First-principles data

optB88-vdW//r2SCAN+rVV10 gives a full inhibitor layer of benzotriazole (bound by benzotriazole + OH* → C6H4N3* + H2O) on OH-terminated amorphous HfO2 (6.7 OH nm⁻²) (1.19 nm² cell, 4.2 molecules per nm²) (remark: r2SCAN+rVV10 missed its lab check on layers' densities and losses; one patch of a glass that a learned potential made) a mean reaction energy per molecule of -0.50 eV and a reaction energy of putting back the most weakly held molecule of -0.27 eV.
r2SCAN-D4//PBE0-D3(BJ) gives the gas-phase reaction Cr(PF3)4 → Cr(PF3)3 + PF3 (remark: this method missed its lab check; a ground state's spin is unsure) a bond dissociation enthalpy at 298 K of 162.7 kJ/mol.
r2SCAN-D4/SMD//B3LYP-D4 gives the aqueous cleavage of the Si-O bond of Si(OPO(OH)2)(OSiH3)2-OSiH3 (a cluster model of SiO2) by HF with H3O⁺ (3 further explicit waters, etchant at 1 mol/L, its parts already together, associative path) (remark: this method missed its lab check) a Gibbs energy of the reactant complex relative to the separated reactants (25 °C) of 2.0 kJ/mol, a Gibbs energy of the first transition state relative to the separated reactants (Si-F forms and H transfer, 25 °C) of 40.8 kJ/mol, a Gibbs energy of the first intermediate relative to the separated reactants (adduct, 25 °C) of 14.1 kJ/mol, a Gibbs energy of the second transition state relative to the separated reactants (H transfer, 25 °C) of 26.4 kJ/mol, a Gibbs energy of the second intermediate relative to the separated reactants (adduct, 25 °C) of 16.9 kJ/mol and a Gibbs energy of the third transition state relative to the separated reactants (Si-O breaks, 25 °C) of 22.7 kJ/mol.
r2SCAN+rVV10 gives a (101) superlattice of rutile TiO2 and HfO2 (2 and 1 cation planes in turn, stress-free, space group P21/c, the ideal rutile cell's axes) (remark: not checked against measurements; the rutile cell can't hold a distortion that may lower it) a lattice constant a of 4.654 Å, a lattice constant b of 4.672 Å, a lattice constant c of 3.045 Å, a volume per formula unit of 33.10 Å³ and a largest deviation of a cell angle from 90° of 0.2 degrees.
RPBE on r2SCAN+rVV10 geometries gives single Au atom on free-standing monolayer 1H-MoSe2 with one Se of the top layer substituted by O (remark: the same calculation in r2SCAN+rVV10 missed its lab check) a binding energy (at its deepest site, against the free atom, positive if bound) of 0.27 eV, an energy relative to the free atom (at the transition state for passing through) of 3.90 eV, an energy relative to an adatom on the pristine sheet (at its deepest site) of 0.05 eV and an energy relative to an adatom on the pristine sheet (at the transition state for passing through) of 4.22 eV.
rev-vdW-DF2//r2SCAN+rVV10 predicts that the reaction Ru(tmm)(CO)3 → Ru(tmm)(CO)2* + CO* (Ru(tmm)(CO)3 = tricarbonyl(trimethylenemethane)ruthenium) at a full inhibitor layer of benzenethiol (bound by PhSH → C6H5* + S* + ½ H2; 1.9 per nm²) on clean Ru(0001) surface (1.57 nm² cell) (remark: not checked against measurements; the inhibitors move aside, over an unknown barrier) has a reaction energy (from the separated reactants to the adsorbed products) of -0.99 eV.
rev-vdW-DF2//r2SCAN+rVV10 gives the reaction N-H* + SiH(NMe2)3 → N-Si(NMe2)3* + H2 (SiH(NMe2)3 = tris(dimethylamino)silane) on a-Si3N4 slab terminated by NH2 (4.3 nm⁻²) and NH (4.3 nm⁻²) (1.16 nm² cell) (remark: r2SCAN+rVV10 missed its lab check on barriers; its edge-sharing tetrahedra may be unusually reactive; one patch of a glass that a learned potential made; the adsorbed and transition states count from slightly different forms of the surface; the slab has a lower form) an activation barrier (from the adsorbed state) of 1.85 eV.
DD-PBE0 predicts that an interstitial O2 molecule in amorphous In-Zn oxide (In:Zn = 1:5) (at a site beside a void where it rests at charge 0 as a triplet O2 molecule, with O bonded to In at 2.62 Å, and O bonded to Zn at 2.44 Å, Fermi level at the conduction band minimum, against O2 gas) (remark: a learned potential made the glass; not checked against measurements, and a related check on crystals missed; without dispersion; one site in one model) has a formation energy (charge 0) of 1.09 eV.
DFT (r2SCAN) predicts that a Ga atom (bonded to 4 O; 2.46 Å from the defect) at interstitial H (charge +1; as a hydroxyl; nearest metals Ga at 2.5 Å, In at 2.7 Å, In at 2.7 Å, In at 2.8 Å and Zn at 3.1 Å) in amorphous InGaZnO4 with a low mass density of 5.53 g cm⁻³ (remark: such values missed their lab check; a learned potential made the glass) has a quadrupole coupling C_Q of ⁷¹Ga of 13.2 MHz and a field-gradient asymmetry η of 0.22.
DFT (r2SCAN) predicts that an O atom (neighbours Zn at 2.01 Å (which has 4 O), In at 2.17 Å (6 O), In at 2.18 Å (5 O), In at 2.32 Å (6 O); 2.54 Å from the defect) at interstitial H (charge 0; as H on metal; nearest metals Zn at 1.7 Å, In at 2.3 Å, Zn at 2.4 Å, Zn at 2.6 Å and In at 3.2 Å) in a-InZnO (In:Zn = 2:1) (remark: a learned potential made the glass; the structure isn't a minimum in HSE06; this form is never the stable one in HSE06) has an isotropic ¹⁷O hyperfine coupling of -27.4 MHz, a principal ¹⁷O hyperfine value (smallest in size) of -4.5 MHz, a principal ¹⁷O hyperfine value (middle in size) of -4.7 MHz and a principal ¹⁷O hyperfine value (largest in size) of -72.9 MHz.
r2SCAN+rVV10 with HSE06 band edges predicts that nitrogen at the phosphorus position (N_P) in InP (with the pure elements as reservoirs) (remark: not checked against measurements) has a formation energy with Fermi level in mid gap of 1.30 eV and a most stable charge with Fermi level in mid gap of 0.00 e.
ωB97M-V//ωB97X-D3(BJ) gives the gas-phase dissociation InCl3(PMe3) → InCl3 + PMe3 (remark: not checked against measurements) a bond dissociation energy at 0 K of 1.48 eV.
ωB97X-D3(BJ) gives gaseous IrCp(CO)(OH2)⁺ (doublet, cation of: aqua(carbonyl)(cyclopentadienyl)iridium) a Hirshfeld charge on the Ir atom of 0.21 e, a Hirshfeld charge on the cyclopentadienyl ligand of 0.38 e, a Hirshfeld charge on the carbonyl ligand of 0.09 e, a Hirshfeld charge on the aqua ligand of 0.32 e, a Hirshfeld spin population on the Ir atom of 0.58 and a Hirshfeld spin population on the cyclopentadienyl ligand of 0.28.
ωB97M-V//ωB97X-D3(BJ) predicts that gaseous NiF (name: nickel monofluoride) has a Ni 3d share of the orbital emptied by vertical ionization of 83 %, a F 2p share of the orbital emptied by vertical ionization of 15 % and a root-mean-square radius of the orbital emptied by vertical ionization of 1.0 Å.
LAK on r2SCAN geometries gives an H atom (neighbours In at 1.80 Å (which has 4 O), In at 1.82 Å (5 O); nearest O at 2.53 and 2.58 Å; H at 2.25 Å) at an O vacancy holding two H (charge 0; as two H on metals; the missing O was bonded to 4 In; nearest metals In at 2.1 Å, In at 2.2 Å, In at 2.2 Å, In at 2.3 Å and Zn at 3.5 Å) in amorphous In-Zn oxide (In:Zn = 1:1) (remark: such values missed their lab check, which had only other elements; a learned potential made the glass) a quadrupole coupling C_Q of ²H of 0.094 MHz and a field-gradient asymmetry η of 0.01.
HSE06 on r2SCAN geometries gives an O atom (bonded to 1 In, 1 Ga and 2 Zn; 3.66 Å from the defect) at interstitial H (charge -1; as H on metal; nearest metals Ga at 1.6 Å, Ga at 2.1 Å, Zn at 2.9 Å, Ga at 3.2 Å and Ga at 3.2 Å) in amorphous indium gallium zinc oxide with an atomic ratio of In:Ga:Zn = 2:1:2 (remark: such values missed their lab check; a learned potential made the glass; usually not the lowest form at this charge) a quadrupole coupling C_Q of ¹⁷O of 4.00 MHz.